SevenNet-l3i5 (machine-learned potential) gives NiPdPt4Ge3 [Pm] (remark: doubtful: the cell and its end members may not have kept one structure) an energy of mixing from Pd2Pt4Ge3 and Ni2Pt4Ge3 in the Amm2 structure of -2.947 meV/atom.